Within r²SCAN+rVV10, amorphous Sb38Se62 (remark: a learned potential made the glass) is found to have a density d of 5.25 g/cm^3.
amorphous Ge35Si20S45 was studied in a learned potential, where its volumetric mass density equals 2.702 g/cm^3, its atom density equals 35.794 atoms/nm³ and its average coordination number equals 3.063.